When Al1 B8 Hf3 [P6/mmm] is calculated with r²SCAN, the bulk elastic modulus is 234 GPa. We ran r2SCAN+U on the (100) surface of CoTi2O5 [Cmcm] and found that its γ_surf is 1.0 J/m². We ran HSE06 on sulvanite-type copper tantalum sulfide and found that its computed direct gap Eg^dir is 3.44 eV and its computed band-gap energy (incl. SOC) is 2.89 eV. Experimentally, it has a band gap of 2.75 eV (sulvanite). We ran r²SCAN on the (100) surface of Sr2Ti6O13 [C2/m] (remark: may be polar) and found that its γ_surf is 0.9 J/m². We ran band alignment (HSE06, as a correction to r2SCAN+rVV10) on a (110)-oriented stannite-type silver zinc tin sulfide surface (against: GaAs) and found that its ΔEc relative to GaAs (HSE06) is -1.40 eV, its HSE06 hole injection barrier from GaAs is 1.30 eV and its HSE06 min(CBO, VBO) vs. GaAs is -1.40 eV. When ordered BaMg0.125Zn1.875O3 [Fmm2] is calculated with r2SCANh, the magnetization M is 0.0 Bohr magnetons per atom. We ran HSE06 on Al7 Gd8 Mn1 O24 [P-1] and found that its computed band-gap energy is 3.1 eV. When a (110)-oriented Al1 In1 O4 Zn1 surface [Imma] is calculated with r²SCAN (remark: with the H2O split), the ΔE_ads(H2O) at a metal/metalloid cation site is -1.11 eV and the E_ads(H2O) − E_ads(NH3) on a metal or metalloid ion is 0.02 eV.